First-principles data

ordered PdGe0.5Si0.5 [No. 4]
functional: PBEsol
shortest distance between two atoms: 2.429 Å